{"formula": "InGa3N4", "sg": "P-43m", "xc": "GFN1-xTB (tight binding)", "volume [Å³/atom]": 13.8}
{"formula": "inverse Heusler Fe2NiSi", "case": "(110) surface plane, 5.9 Å thick film", "xc": "PBE", "net magnetic moment [μB/atom]": 1.21}
{"formula": "Mg3Au", "sg": "#194", "case": "(0001) surface plane, 8.5 Å thick film", "xc": "revPBE+D3(BJ)", "remark": "doubtful: it includes the strain energy of another functional's geometry", "surface energy [J/m2]": 1.40}
{"formula": "Sc2PBr2Cl", "sg": "#47", "xc": "PBE+rVV10L", "remark": "doubtful: it includes the strain energy of another functional's geometry", "energy of mixing from Sc2PBr3 and Sc2PCl3 in the P4/mmm structure [meV/atom]": 20.95}
{"formula": "SiGe", "sg": "P1", "xc": "PBEsol", "theoretical widest gap near the Fermi level [eV]": 0.419, "theoretical gap between filled and empty levels [eV]": 0.419, "expt.": "Si0.5Ge0.5 (alloy, amorphous): optical gap = 1.45 eV (film, hydrogenated a-Si,Ge:H, about 50 at.% Ge, glow discharge, Tauc plot)"}
{"formula": "Y2PtZn", "sg": "#123", "case": "Al_Zn defect, 1-in-8 replacement", "xc": "PBE", "density of states within about 0.4 eV of the Fermi level [states/eV per atom]": 0.605}
{"formula": "GeSi3O8", "sg": "Cmmm", "case": "neutral O vacancy (site 3 of 3), 24-atom cell", "xc": "PBE+D3(BJ)", "theoretical widest gap near the Fermi level [eV]": 2.821, "theoretical gap between filled and empty levels [eV]": 2.821}
{"formula": "2H-AuAlO2", "sg": "P63/mmc", "case": "(10-10) surface, 10.2 Å film", "xc": "HSE06@PBE", "electron affinity [eV]": 4.19}
{"formula": "δ-TiN", "case": "(110) surface plane, 8.9 Å thick film", "xc": "PBEsol", "surface energy [J/m2]": 2.93}
{"formula": "GaAl2Sb3", "sg": "P3m1", "case": "neutral Ga vacancy, 24-atom cell", "xc": "PBEsol", "mean outward shift of the defect site's first shell of neighbours [Å]": -0.296, "largest shift of a host atom [Å]": 0.387}
{"formula": "MnP-type PdGe", "sg": "Pnma", "case": "(010) surface, 8.9 Å film", "xc": "PBE", "density of states within about 0.4 eV of the Fermi level [states/eV per atom]": 0.435}
{"formula": "ordered Ba0.75Sr0.25", "sg": "#225", "xc": "SevenNet-l3i5 (machine-learned potential)", "volume [Å³/atom]": 62.8}
{"formula": "Si3Ge2Sn", "sg": "#8", "xc": "PBE", "volume [Å³/atom]": 23.8}
{"formula": "Ba2TaSnO6", "sg": "#123", "case": "neutral V_Ba defect (site 2 of 3), vs. pure elements, 40 atoms/cell", "xc": "MACE-MPA-0 (machine-learned potential)", "formation energy [eV]": 1.63}
{"formula": "Ba2PCl", "sg": "#166", "case": "neutral P_Cl defect, supercell of 28 atoms", "xc": "MS2", "net spin moment of the cell [μB]": 2, "largest spin moment on one atom [μB]": 0.232}
{"formula": "BaS", "sg": "#194", "case": "(11-20) surface plane, 8.7 Å thick film", "xc": "PBEsol", "theoretical band gap [eV]": 2.06, "expt.": "bulk BaS (NaCl type, Fm-3m): band gap = 3.81 eV (single crystal, 2 K, indirect, X conduction band to Gamma valence band)"}